Computed values

The reaction HfCp(NMe2)3 → Hf(C5H5)(NMe2)2* + NMe2* (HfCp(NMe2)3 = (cyclopentadienyl)tris(dimethylamido)hafnium) on H-covered Ru(0001) (1 ML, fcc sites) (simulation cell cross-section 1.01 nm²) was studied in optB88-vdW//r2SCAN+rVV10 (remark: r2SCAN+rVV10 missed its lab check on barriers; an approximate top, which may be no true saddle; crowded by its periodic images), where its transition-state energy relative to the separated reactants equals 0.43 eV.
Within r2SCAN+rVV10, the reaction Mo(CO)6 → Mo(CO)5* + CO at a full inhibitor layer of trimethoxy(phenyl)silane (bound by SiPh(OMe)3 + H* → SiC8H11O2* + CH4O; 1.8 per nm²), less one molecule per cell, on a-Al2O3 (7.2 OH/nm²) (simulation cell cross-section 1.11 nm²) (remark: not checked against measurements; one patch of a glass that a learned potential made; the slab has a lower form) is found to have a transition-state energy relative to the separated reactants of 0.36 eV, an activation barrier relative to the adsorbed state of 1.15 eV, a reaction energy from the separated reactants to the adsorbed products of -0.18 eV and a reaction energy including product desorption, relative to the separated reactants of -0.11 eV.
The reaction [C7H7N]H* + Hf(NMe2)4 → [C7H7N]Hf(NMe2)3* + HNMe2 (Hf(NMe2)4 = tetrakis(dimethylamido)hafnium) at a full inhibitor layer of p-toluidine (bound by toluidine + OH* → C7H8N* + H2O; 4.2 per nm²), less one molecule per cell, on amorphous HfO2 with 6.7 OH per nm² (1.19 nm² cell) was studied in optB88-vdW//r2SCAN+rVV10 (remark: not checked against measurements; an unconfirmed saddle; one patch of a glass that a learned potential made; other bonds change too), where its transition-state energy relative to the separated reactants equals 0.88 eV and its activation barrier relative to the adsorbed state equals 2.06 eV.
Within r2SCAN+rVV10, the reaction RuCpEt(CO)2 → Ru(C5H5)Et(CO)* + CO* (RuCpEt(CO)2 = dicarbonyl(cyclopentadienyl)(ethyl)ruthenium) at a full inhibitor layer of bis(dimethylamino)dimethylsilane (bound by SiMe2(NMe2)2 → SiC4H12N* + C2H6N*; 1.1 per nm²), less one molecule per cell, on clean (100)-oriented TiN surface (simulation cell cross-section 1.78 nm²) (remark: not checked against measurements; an unconfirmed saddle; other bonds change too) is found to have a transition-state energy relative to the separated reactants of -0.66 eV, an activation barrier relative to the adsorbed state of 0.43 eV and a change in transition-state energy due to the inhibitor (inhibited − uninhibited, most favorable site on each) of -0.04 eV.
The reaction [C4H9S]* + Hf(NMe2)4 → NMe2* + [C4H9S]Hf(NMe2)3 (Hf(NMe2)4 = tetrakis(dimethylamido)hafnium) at a full inhibitor layer of butanethiol (bound by BuSH → C4H9S* + ½ H2; 5.3 per nm²) on (110) face of tungsten with a half monolayer of atomic oxygen adsorbed in threefold hollow positions (2×1 periodicity) (simulation cell cross-section 1.70 nm²) was studied in rev-vdW-DF2//r2SCAN+rVV10 (remark: not checked against measurements; an inhibitor lifts off the surface, over an unknown barrier; from a constrained structure, not a true saddle), where its transition-state energy relative to the separated reactants equals 5.68 eV and its activation barrier relative to the adsorbed state equals 6.19 eV.
Within optB88-vdW//r2SCAN+rVV10, the reaction [C4H9S]* + SiH3(NSi2H6) → NSi2H6* + [C4H9S]SiH3 at a full inhibitor layer of butanethiol (bound by BuSH → C4H9S* + ½ H2; 6.1 per nm²) on Cu(111) (clean surface) (simulation cell cross-section 1.48 nm²) (remark: not checked against measurements; a surface atom is drawn up, over an unknown barrier; from a constrained structure, not a true saddle) is found to have a transition-state energy relative to the separated reactants of 4.77 eV and an activation barrier relative to the adsorbed state of 5.25 eV.
Within HSE06-D3(BJ)//r2SCAN+rVV10, the reaction OH* + Si(OH)(OtBu)3 → C12H27O4Si* + H2O (Si(OH)(OtBu)3 = tris(tert-butoxy)(hydroxy)silane) at a full inhibitor layer of (dimethylamino)trimethylsilane (bound by SiMe3(NMe2) + H* → SiC3H9* + C2H7N; 2.8 per nm²) on a-SiO2 (4.1 OH/nm²) (simulation cell cross-section 1.45 nm²) (remark: not checked against measurements; one patch of a glass that a learned potential made; the slab has a lower form) is found to have a transition-state energy relative to the separated reactants of 2.17 eV, an activation barrier relative to the adsorbed state of 2.97 eV, a change in transition-state energy due to the inhibitor (inhibited − uninhibited, most favorable site on each) of 2.24 eV and a reaction energy including product desorption, relative to the separated reactants of 1.92 eV.
Within rev-vdW-DF2//r2SCAN+rVV10, the reaction Hf(NMe2)4 → C8H23HfN4* + H* (by C-H scission; Hf(NMe2)4 = tetrakis(dimethylamido)hafnium) at a full inhibitor layer of bis(dimethylamino)dimethylsilane (bound by SiMe2(NMe2)2 + H* → SiC4H12N* + C2H7N; 1.9 per nm²) on amorphous-like RuO2 layer on Ru(0001) with 3.8 surface OH per nm² (modelling Ru's native oxide) (simulation cell cross-section 1.57 nm²) (remark: not checked against measurements; its electronic state is in doubt; one patch of a glass that a learned potential made) is found to have a transition-state energy relative to the separated reactants of 0.28 eV, an activation barrier relative to the adsorbed state of 0.98 eV, a change in transition-state energy due to the inhibitor (inhibited − uninhibited, most favorable site on each) of 1.84 eV and a reaction energy from the separated reactants to the adsorbed products of -1.57 eV.
Within r2SCAN+rVV10, the reaction Si(OH)(OtBu)3 → Si(OH)(OtBu)2* + OtBu* (Si(OH)(OtBu)3 = tris(tert-butoxy)(hydroxy)silane) at a full inhibitor layer of aniline (bound by aniline → C6H6N* + ½ H2; 2.6 per nm²), less one molecule per cell, on Mo(110) (clean surface) (simulation cell cross-section 1.54 nm²) (remark: not checked against measurements) is found to have a transition-state energy relative to the separated reactants of 1.13 eV, an activation barrier relative to the adsorbed state of 2.58 eV, a change in transition-state energy due to the inhibitor (inhibited − uninhibited, most favorable site on each) of 2.81 eV and a reaction energy from the separated reactants to the adsorbed products of -0.05 eV.